DFT results

PbSr$_4$SeI$_2$ (space group P2/m, #10) by DFT-PBEsol → E$_{form}$ -1.4 eV atom⁻¹
La4RhLi2In (space group R-3m) by DFT-PBEsol → E$_{form}$ -0.3 eV atom⁻¹
CoTeI (space group P21/m) by DFT (LDA) (remark: doubtful: it includes the strain energy of another functional's geometry) → E$_{form}$ -0.3 eV atom⁻¹
PdMoSe$_4$ (space group P2$_1$/c, #14) by DFT-r2SCAN → E$_{form}$ -0.3 eV atom⁻¹
MgHg6S7 (space group R3m) by DFT-PBEsol → E$_{form}$ -0.3 eV atom⁻¹
AlGa$_2$N$_2$P (space group Imm2, #44) by DFT-HSE06 (remark: doubtful: it includes the strain energy of another functional's geometry) → E$_{form}$ -0.5 eV atom⁻¹
Ir$_2$USi$_2$ (space group P4/nmm, #129) by MACE-MPA-0 (machine-learned potential) (remark: not the ground state) → E$_{form}$ -0.8 eV atom⁻¹
AlCoCu$_2$O$_4$ (space group P$\bar{3}$m1, #164) by DFT (LDA) (remark: doubtful: it includes the strain energy of another functional's geometry) → E$_{form}$ -1.8 eV atom⁻¹
AgSb$_2$Te$_4$ (space group R$\bar{3}$m, #166) by SCAN+rVV10 → E$_{form}$ -0.1 eV atom⁻¹
Li3AgLu4S8 (space group P-3m1) by optPBE-vdW → E$_{form}$ -1.8 eV atom⁻¹
Mo$_8$W (space group I4/mmm, #139) by PET-OMat-S (machine-learned potential) → E$_{form}$ 0.0 eV atom⁻¹
Sn2WMoS8 (space group P3m1) by rev-vdW-DF2 → E$_{form}$ -0.5 eV atom⁻¹
Sn$_2$WZrS$_8$ (space group C2/m, #12) by DFT-PBEsol → E$_{form}$ -0.7 eV atom⁻¹
Hf2RuPdP2 (space group Ama2) by MACE-MPA-0 (machine-learned potential) → E$_{form}$ -0.6 eV atom⁻¹
SnPdAg (space group F$\bar{4}$3m, #216) by DFT-PBEsol → E$_{form}$ -0.2 eV atom⁻¹
SnSTe (space group I2$_1$2$_1$2$_1$, #24) by MACE-MPA-0 (machine-learned potential) → E$_{form}$ -0.2 eV atom⁻¹
Sn$_4$CaSr (space group P2/m, #10) by DFT-PBEsol → E$_{form}$ -0.5 eV atom⁻¹
AgZr$_2$Hf (space group P4/mmm, #123) by AM05 (remark: doubtful: it includes the strain energy of another functional's geometry) → E$_{form}$ -0.1 eV atom⁻¹
Ag$_3$PdSr$_4$ (space group R$\bar{3}$m, #166) by DFT-HSE06 → E$_{form}$ -0.3 eV atom⁻¹
Pb$_3$As$_2$O$_8$ (space group C2/m, #12) by r²SCAN+rVV10 → E$_{form}$ -1.5 eV atom⁻¹ [measured: Pb3As2O8 (P21/c): formation enthalpy -1780.2 kJ/mol (298 K)]
Zr$_4$N$_3$ (space group R3m, #160) by DFT (LDA) (remark: doubtful: it includes the strain energy of another functional's geometry) → E$_{form}$ -1.9 eV atom⁻¹
Cu$_3$Pd$_5$ (space group P4/mmm, #123) by r²SCAN+D3(BJ)-ATM → E$_{form}$ -0.1 eV atom⁻¹
NdHgPO (space group R-3m) by MACE-MPA-0 (machine-learned potential) → E$_{form}$ -1.6 eV atom⁻¹
In$_4$Ca$_2$SrO$_9$ (space group R32, #155) by rSCAN (remark: doubtful: it includes the strain energy of another functional's geometry) → E$_{form}$ -2.3 eV atom⁻¹